1. 4H-SiC (P6$_3$mc), $\mathrm{Pd_{Si}}$, 4H phase, 1×10²⁰ cm⁻³ defects on Si h sites, charge state +2, without free-carrier scattering, orientationally averaged: HSE06 (partly with r2SCAN force constants) + T-matrix and Boltzmann transport (remark: the same calculation in r2SCAN missed its lab check on dopants that give free carriers; the defect's scattering is probably a little low; from a small supercell, whose images affect the defect strongly) κ$_{lat}$(200 K) 255 W m⁻¹ K⁻¹, κ$_{lat}$(400 K) 130 W m⁻¹ K⁻¹, κ$_{lat}$(600 K) 92.1 W m⁻¹ K⁻¹
2. Ge(110), with one F on each top Ge atom, etch step (*Ge)(*GeF)GeF2 + H(g) → (*Ge)GeHF2 + *GeF• (H• breaking the Ge-Ge chain bond; once the site has reacted with 1 F2), 1.36 nm² cell: rev-vdW-DF2//r2SCAN+rVV10 (remark: not checked against measurements) ΔE from the separated reactants to the product -1.60 eV, product energy relative to the isolated reactants, at the most favourable site found -1.76 eV
3. bare CoSi2(111), ending in a Si-Co-Si trilayer, ordered monolayer of the phosphonic acid C6H7O3P (R-PO(OH)2 → RPO3H* + ½ H2, R = phenyl), 3.28 molecules per nm², 2 per cell: r2SCAN+rVV10 on rev-vdW-DF2 geometries (remark: this kind of calculation missed its lab check; such changes were mostly too negative; a proton has passed between the heads, so the equation gives their average form) change in work function after coating (Δφ) -1.69 eV
4. a-Al$_2$O$_3$-coated a-InGaZn$_4$O$_7$, O atom (bonded to 1 H at 0.96 Å and 2 Al at 1.79 to 1.81 Å; bonded to the added H; 4.3 Å into the amorphous Al2O3 from the interface) at an O vacancy with added 2 H (charge +2; 1.4 Å into the amorphous Al2O3 from the interface) in a stack: r2SCAN ΔSCF on HSE06 geometries (remark: atoms' shifts narrowly missed their lab check; one small model of the interface; includes a wider rearrangement of the stack) O 1s chemical shift from the average binding energy in the bulk-like region of the amorphous Al$_2$O$_3$ in the absence of the defect 1.84 eV
5. rhombohedral TiZrPb$_2$O$_6$ (R3m), $\mathrm{Au_{Zr}}$: r2SCAN with HSE06 band edges ZPL energy for electron capture by the +1 charge state 2.49 eV, Franck–Condon relaxation energy on electron trapping by the +1 charge state 1.20 eV, mean phonon energy ħω for electron capture at q = +1 63 meV, classical electron capture barrier for charge state +1 0.35 eV, luminescence band width at room temperature for capture of an electron by the defect with charge +1 0.71 eV
6. C on Si's site near the interface of nitrided SiO2 on the polar faces of 4H-SiC, 1.1 Å into the 4H-SiC from interface 2, the C face, (000-1), of 4H-SiC against nitrided SiO2, at a site bonded to 2 C + 2 N: HSE06 (remark: one site in one model; includes a wider rearrangement of the stack; this method missed its lab check; includes rebonding) vertical transition level for charge -1 to 0 above the VBM of 4H-SiC 0.47 eV, reorganization energy in the final charge state, q = -1 → 0 1.33 eV, total mass-weighted displacement, 0/-1 7.0 amu^½ Å
7. the aqueous oxidation of the Si-Si bond of Si(SiH3)2F-SiH3 (a cluster model of silicon) by H2O2 with HCl, 3 further explicit waters, etchant at 1 mol/L, its parts already together, one-step oxidation: ωB97M-V/C-PCM//B3LYP-D4 (remark: this method missed its lab check; the change with temperature is unreliable) log10 of the reaction rate per bond in 1/s from the Eyring equation at 80 °C with the preassociated etchant complex at 1 M -5.7
8. HfZrO4 (Pc), Ta on Hf's site next to a vacancy of Hf, polar orthorhombic phase, Hf and Zr in alternate (001) planes, charge -1, atom: Ta with 7 O at 1.95 to 2.19 Å, part of the defect: r2SCAN ΔSCF (remark: such values missed their lab check, which had only other elements; the frozen core may make Ta's shifts 10 to 20% too large) Ta 4f core-level binding energy shift relative to substitutional Ta on the Hf site in charge state +1 -0.57 eV, initial-state Ta 4f binding-energy shift with respect to the Ta_Hf defect with charge +1 -0.58 eV, Ta 4f XPS shift due to final-state effects (referenced to tantalum substituting for hafnium in the +1 charge state) 0.01 eV
9. a-InGaZnO (In:Ga:Zn = 2:3:1), Zn atom (bonded to 4 O; 3.44 Å from the defect) at an O vacancy holding two H (charge 0; as two H on metals; the missing O was bonded to 2 In and 1 Ga; nearest metals Ga at 1.8 Å, In at 2.1 Å, In at 2.5 Å, Ga at 3.0 Å and Zn at 3.0 Å): r2SCAN (remark: such values missed their lab check; a learned potential made the glass) ⁶⁷Zn quadrupole coupling constant (C_Q) 6.6 MHz, EFG asymmetry parameter η 0.62
10. MgO, $\mathrm{F_{O}}$-$\mathrm{Ga_{Mg}}$, charge +1, spin 1/2, about C4v symmetry, nucleus: O with 5 Mg at 2.09 to 2.13 Å and 1 Ga at 2.15 Å, 2.15 Å from the atom with the most spin, mean of 4 alike: PBEsol on HSE06 geometries (remark: this charge is never the stable one) isotropic hyperfine parameter a for ¹⁷O -102 MHz, anisotropic ¹⁷O hyperfine coupling constant b (A∥ = a + 2b) -12.1 MHz, quadrupolar coupling constant χ of oxygen-17 -1.67 MHz, atomic spin population (Voronoi partitioning) 0.086 electrons
11. polar orthorhombic (Pca21) ZrO2 with Ga on 6.25% of the cation sites and compensating vacancies on 1.56% of the O sites, clamped to the polar phase's (111) plane at +2% biaxial strain, in its own lowest orientation, one quasi-random Zr30Ga2O63 cell: r2SCAN+rVV10 (remark: not checked against measurements) shortest lattice parameter of the pseudocubic cell 5.083 Å, intermediate-length cell edge in the pseudocubic setting 5.100 Å, longest pseudocubic lattice parameter 5.309 Å
12. one adsorbed Ni atom on an Ta(100) substrate: r2SCAN+rVV10 minimum adatom–Ta distance at the TS of the lowest-barrier hop 2.39 Å, saddle-point height over the outermost atom of the clean surface, lowest-energy hopping path 1.88 Å, q$_{Bader}$(TS), lowest-barrier hop -0.65 e, size of the adatom's Hirshfeld spin moment at the activated state of the easiest hop 0.00 Bohr magnetons